Calculated properties

Q: What does one-shot HSE06 on r2SCAN+rVV10 orbitals and geometries give for an unsupported 6-cation-layer (010) slab cleaved from ferroelectric o-Hf$_{0.5}$Zr$_{0.5}$O$_{2}$ (Pca21) (polar along c, Hf and Zr ordered in alternate layers, after adsorption of 3 H$_{2}$O on each face of the 27 Å² cell) (remark: not checked against measurements; some molecules are loosely bound and turn easily; sensitive to the arrangement of H; the k-mesh can miss a band edge)?
A: The bulk-based electron affinity of the surface with the higher vacuum level is 1.36 eV and the bulk-referenced electron affinity (lower-vacuum-level side) is 1.31 eV.

Task: estimate the one-shot HSE06 on r2SCAN+rVV10 orbitals and geometries result for a free-standing (001) film of 6 cation layers cut from α-PbO2-type (Pbcn) TiO2 (indexed on a 4.5 × 5.5 × 4.9 Å cell, 2×1 cell, with 5 H2O taken up on each face per 50 Å² cell) (remark: not checked against measurements; some molecules are loosely bound and turn easily; sensitive to the arrangement of H; one-shot gaps come out too wide in this compound; the k-mesh can miss a band edge).
Answer: χ (mean of both faces) 2.74 eV and computed band gap (counting any surface states) 4.67 eV